Ag segregant at the N-terminated Mo(110)/TiN(111) coincidence interface, A = 0.98 nm² per solute, coincidence lattice of 14:13 surface meshes, azimuthal rotation 0.8°, TiN strained by 0.2% and -2.7% / r2SCAN (remark: this method missed its lab check; an idealized interface, with no sites tried inside the TiN; the fracture surfaces are metastable) / free-surface minus interface segregation energy per solute atom (Rice-Wang, negative = embrittling), with the solute on the TiN fracture surface: -1.23 eV / shift in the work of separation per unit interface area due to segregation, for cleavage leaving the solute on TiN: -0.20 J/m^2